tetragonal calcium tungstate, -3% equibiaxial strain in (001), other strain components zero by DFT-PBE => avg. in-plane stress (+ = tension) -6.934 GPa